Computed values

| Formula | Symmetry | System | Method | Result |
|---|---|---|---|---|
| Pd13Ni2 | P-1 | - | r²SCAN | near-Fermi-level density of states (DOS, window half-width ≈ 0.4 eV) 1.127 states/eV per atom; spin polarisation in the vicinity of the Fermi level -38.50 %; highest spin moment of any atom 1.245 μ_B |
| La2IrPt3Si4 | #115 | Ga replacing Pt (Ga_Pt) (4-fold site), 1 in every 12 substituted | HSE06 | near-Fermi-level density of states (DOS, window half-width ≈ 0.4 eV) 0.365 states/eV per atom |
| Nb3Cu | #129 | neutral vacant Cu site (Va_Cu), 32-atom supercell | HSE06 | near-Fermi-level density of states (DOS, window half-width ≈ 0.4 eV) 0.726 states/eV per atom |
| CuSn2SeS3 | R-3m | - | MGGAC | near-Fermi-level density of states (DOS, window half-width ≈ 0.4 eV) 0.354 states/eV per atom |